Computed values

formula	system	method	result
the intermediate in the aqueous cleavage of the Ge-Ge bond of Ge(GeH3)3-GeH3 (a cluster model of germanium) by F⁻ with NH4⁺	3 further explicit waters, etchant at 1 mol/L, its parts already together, direct path with no adduct; at this point: with the bond broken and a new group on the center	ωB97M-V/SMD//B3LYP-D4	WBI(Ge–Ge_leaving) 0.09; IAO charge on the central Ge atom 0.40 e; leaving-germanium IAO charge -0.31 e; WBI(Ge–F, new bond) 0.45
second transition state in the aqueous cleavage of the Ge-Ge bond of Ge(OH)2F-GeH3 (a cluster model of germanium) by water	3 further explicit waters, in pure water, associative path; at this point: Ge-Ge breaks	ωB97M-V/SMD//B3LYP-D4	WBI(Ge–Ge_leaving) 0.09; IAO charge on the central Ge atom 1.83 e; leaving-germanium IAO charge -0.35 e
transition state in the aqueous oxidation of the Ge-Ge bond of Ge(GeH3)(SiH3)(OH)-GeH3 (a cluster model of SiGe) by H2O2	3 further explicit waters, etchant at 1 mol/L, one-step oxidation; at this point: 2 Ge-O bonds form, Ge-Ge breaks and O-O breaks	ωB97M-V/SMD//B3LYP-D4	WBI(Ge–Ge_leaving) 0.75; IAO charge on the central Ge atom 0.52 e; leaving-germanium IAO charge 0.27 e; Wiberg bond index (WBI) for the incipient Ge–O bond 0.38
first intermediate in the aqueous cleavage of the Ge-Ge bond of Ge(OH)F2-GeH3 (a cluster model of germanium) by OH⁻	3 further explicit waters, etchant at 1 mol/L, associative path; at this point: adduct	ωB97M-V/SMD//B3LYP-D4	WBI(Ge–Ge_leaving) 0.90; IAO charge on the central Ge atom 1.40 e; leaving-germanium IAO charge 0.25 e
the transition state in the aqueous oxidation of the Ge-Ge bond of GeH2(GeH3)-GeH3 (a cluster model of germanium) by H2O2	6 further explicit waters, etchant at 1 mol/L, one-step oxidation; at this point: 2 Ge-O bonds form, Ge-Ge breaks and O-O breaks	ωB97M-V/SMD//B3LYP-D4	WBI(Ge–Ge_leaving) 0.78; IAO charge on the central Ge atom 0.30 e; leaving-germanium IAO charge 0.27 e; Wiberg bond index (WBI) for the incipient Ge–O bond 0.28
aqueous GeH-Ge at a corner of a ten-atom cage cut from germanium and capped with H, as on a (111) face	pre-attack state, target bond denoted by the dash	ωB97M-V/SMD//B3LYP-D4	WBI(Ge–Ge_leaving) 0.98; IAO charge on the central Ge atom 0.04 e; leaving-germanium IAO charge 0.17 e; ε_HOMO -8.899 eV; ε_LUMO (orbital may be diffuse) 0.932 eV
second transition state in the aqueous cleavage of the Ge-Ge bond of GeH(GeH3)(OH)-GeH3 (a cluster model of germanium) by water (helped by NH3)	3 further explicit waters, etchant at 1 mol/L, associative path; at this point: Ge-Ge breaks	ωB97M-V/SMD//B3LYP-D4	WBI(Ge–Ge_leaving) 0.26; IAO charge on the central Ge atom 0.93 e; leaving-germanium IAO charge -0.33 e